DFT results

compound  theory  remark  result
isolated Si adatom on a 1T-SnS2 monolayer  r2SCAN+rVV10  may depend on the cell and k-mesh  nearest-neighbor S distance at the lowest-energy site 2.35 Å; Δz from the clean surface's topmost atom, at the most stable binding site 1.33 Å; Bader charge at the most stable site 1.20 e; absolute Hirshfeld spin moment of the adatom at its most stable site 0.10 μB
isolated Zn adatom on a 1T-HfS2 monolayer  r2SCAN+rVV10  -  nearest-neighbor S distance at the lowest-energy site 3.29 Å; Δz from the clean surface's topmost atom, at the most stable binding site 2.55 Å; Bader charge at the most stable site 0.10 e; absolute Hirshfeld spin moment of the adatom at its most stable site 0.00 μB
isolated Pd adatom on a 1T-PtS2 monolayer  r2SCAN+rVV10  -  nearest-neighbor S distance at the lowest-energy site 2.42 Å; Δz from the clean surface's topmost atom, at the most stable binding site 1.38 Å; Bader charge at the most stable site 0.26 e; absolute Hirshfeld spin moment of the adatom at its most stable site 0.00 μB
a single Zn adatom on monolayer 1T-ZrS2  r2SCAN+rVV10  may depend on the cell and k-mesh  nearest-neighbor S distance at the saddle point of the minimum-barrier hop 2.38 Å; hTS of the easiest hop (zero at the clean surface's outermost atom) 1.52 Å; Bader charge at the saddle point of the lowest-barrier hop 0.61 e; absolute value of the Hirshfeld-projected spin moment on the adatom, easiest-hop TS 0.64 μB